Simulation summary

According to r2SCAN meta-GGA, Lu2Si2O7 (lutetium disilicate) (#11) has a mean bond length between the Lu site and its 7 nearest neighbours of 2.302 Å.

At the r2SCAN meta-GGA level, LaLu5Al2O12 (#8) shows a mean bond length between the Lu site and its 7 nearest neighbours of 2.329 Å.

According to DFT-LDA, LuTaO4 (Pc) (remark: doubtful) has a mean bond length between the Lu site and its 7 nearest neighbours of 2.232 Å.